| Formula | Space group | Method | Result |
|---|---|---|---|
| HfZrCTe | P-3m1 | DFT-r2SCAN | distance between the nearest hafnium and carbon atoms 2.34 Å; distance between the nearest zirconium and carbon atoms 2.36 Å; distance between the nearest hafnium and tellurium atoms 2.94 Å |
| Co₈Nb₃Zn | R3m | DFT-r2SCAN | distance between nearest cobalt atoms 2.36 Å; distance between the nearest cobalt and zinc atoms 2.75 Å; distance between the nearest niobium and cobalt atoms 2.75 Å |
| Ag₂F₈Pd | C2/m | DFT-r2SCAN | distance between the nearest palladium and fluorine atoms 1.92 Å; distance between the nearest silver and fluorine atoms 2.03 Å |
| CuC₃N₃H₄Br | P1̄ | r2SCAN+rVV10 | distance between the nearest carbon and hydrogen atoms 1.08 Å; distance between the nearest carbon and nitrogen atoms 1.31 Å; distance between the nearest copper and nitrogen atoms 1.96 Å; distance between the nearest copper and bromine atoms 2.47 Å |
| CuNbNiZn | F4̄3m | DFT-r2SCAN | distance between the nearest niobium and copper atoms 2.58 Å; distance between the nearest niobium and nickel atoms 2.58 Å; distance between the nearest nickel and zinc atoms 2.58 Å |
| Sb₄Y₂Zn | P4̄m2 | r2SCAN+rVV10 | distance between the nearest zinc and antimony atoms 2.65 Å; distance between nearest antimony atoms 3.02 Å; distance between the nearest yttrium and antimony atoms 3.17 Å |
| Ag₃Cu₂O₆Pu | C2/m | r2SCAN+U | distance between the nearest copper and oxygen atoms 1.97 Å; distance between the nearest silver and oxygen atoms 2.04 Å; distance between the nearest plutonium and oxygen atoms 2.10 Å |
| CsTlHgS2 | P2/c | r2SCAN+rVV10 | distance between the nearest mercury and sulfur atoms 2.37 Å; distance between the nearest thallium and sulfur atoms 2.83 Å; distance between the nearest cesium and sulfur atoms 3.50 Å |
| SrZn2AsN | Cmcm | DFT-r2SCAN | distance between the nearest zinc and nitrogen atoms 1.89 Å; distance between the nearest zinc and arsenic atoms 2.60 Å; distance between the nearest strontium and nitrogen atoms 2.72 Å |
| C₂₆H₁₈Br₂Cl₂CuN₄O₆S₂ | P1̄ | r2SCAN+rVV10 | distance between the nearest nitrogen and hydrogen atoms 1.03 Å; distance between the nearest hydrogen and carbon atoms 1.08 Å; distance between the nearest carbon and oxygen atoms 1.29 Å; distance between the nearest nitrogen and carbon atoms 1.30 Å; distance between nearest carbon atoms 1.37 Å; distance between the nearest oxygen and sulfur atoms 1.43 Å |
| C₂LiO₂ | C2/m | DFT-r2SCAN | distance between the nearest carbon and oxygen atoms 1.25 Å; distance between the nearest lithium and oxygen atoms 1.94 Å |
| CuLa₃O₆ | Cmc2₁ | DFT-r2SCAN | distance between the nearest copper and oxygen atoms 1.88 Å; distance between the nearest lanthanum and oxygen atoms 2.34 Å |
| CsTlNpTe3 | P21/m | r2SCAN+rVV10 | distance between the nearest thallium and tellurium atoms 3.06 Å; distance between the nearest neptunium and tellurium atoms 3.07 Å; distance between the nearest cesium and thallium atoms 3.75 Å |
| PuBr2Cl4 | C2/m | r2SCAN+rVV10 | distance between nearest bromine atoms 2.32 Å; distance between the nearest plutonium and chlorine atoms 2.50 Å |
| In₃O₂Y₆ | I4/mmm | DFT-r2SCAN | distance between the nearest yttrium and oxygen atoms 2.34 Å; distance between the nearest yttrium and indium atoms 3.14 Å |
| Na6NiO4 | Cc | r2SCAN+U | distance between the nearest nickel and oxygen atoms 1.97 Å; distance between the nearest sodium and oxygen atoms 2.28 Å |
| chromium(III) arsenate | Cmmm | r2SCAN+U | distance between the nearest arsenic and oxygen atoms 1.79 Å; distance between the nearest chromium and oxygen atoms 1.94 Å |
| Ge₃K₂Te₅ | C2/m | r2SCAN+rVV10 | distance between the nearest germanium and tellurium atoms 2.65 Å; distance between the nearest potassium and tellurium atoms 3.49 Å |
| Ba₂Se₅Te₂ | Imma | r2SCAN+rVV10 | distance between the nearest tellurium and selenium atoms 2.47 Å; distance between the nearest barium and selenium atoms 3.36 Å |
| CaHgP₂Sr | Cmc2₁ | r2SCAN+rVV10 | distance between the nearest mercury and phosphorus atoms 2.59 Å; distance between the nearest calcium and phosphorus atoms 2.85 Å; distance between the nearest strontium and phosphorus atoms 3.04 Å |
| BaAu5Sn2 | Immm | DFT-r2SCAN | distance between the nearest gold and tin atoms 2.69 Å; distance between the nearest barium and gold atoms 3.55 Å |
| La2Br2Cl3 | C2/m | r2SCAN+rVV10 | distance between the nearest lanthanum and chlorine atoms 2.92 Å; distance between the nearest lanthanum and bromine atoms 3.06 Å |
| SrAg2Zn10 | Fmmm | DFT-r2SCAN | distance between nearest zinc atoms 2.57 Å; distance between nearest silver atoms 2.64 Å; distance between the nearest strontium and zinc atoms 3.25 Å |
| CCr₂LaSi₂ | P4/mmm | DFT-r2SCAN | distance between the nearest chromium and carbon atoms 2.01 Å; distance between the nearest chromium and silicon atoms 2.51 Å; distance between the nearest lanthanum and carbon atoms 2.79 Å |